Simulation summary

We ran rev-vdW-DF2 on the band of the bend of OH bonded to Si (mixed with the rock of CH3 bonded to Si; 2 modes per cell) at the reacting site before the step O-H* + HfCl4 → O-HfCl3* + HCl on α-cristobalite SiO2(101) surface with 2.4 trimethylsiloxy and 2.4 OH groups per nm² (1.6 nm² per periodic cell) (remark: such values missed their lab check in r2SCAN+rVV10; one of several forms of this termination) and found that its intensity-weighted average harmonic wavenumber is 850 cm^-1.